Within HISS, a Si3≡C• dangling bond near the SiO$_{2}$/4H-SiC polar-face interfaces, model 2 (0.8 Å into the 4H-SiC from interface 2, the C face, (000-1), of 4H-SiC against SiO2, total charge 0, reaction: C• + H2 → C-H + H) (remark: one path at one site in one model; the start is hardly a minimum; the same calculation in HSE06 missed its lab check) is found to have an initial-state energy relative to the isolated neutral dangling bond and gas-phase H$_{2}$ of 0.88 eV.